Simulation summary

Calculations on NiGe(OH)6 [P-1] with r2SCAN+U yield a B0 of 92 GPa. Calculations on O vacancy in TiGeO4 [Cmcm] with r2SCAN, against HSE06's band edges yield a donor depth below Ec of 0.32 eV. Calculations on Ba3 Nb2 O12 Ti2 [#160] with HSE06 yield a calculated minimum direct band gap of 3.95 eV, a ρ_calc of 5.67 g/cm^3 and a signed distance to the hull of all other phases (positive above) of 56 meV/atom. With r2SCAN+rVV10, we obtain for a (110)-oriented surface of As1 S3 Tl1 [#71] an E_surf of 0.18 J m⁻².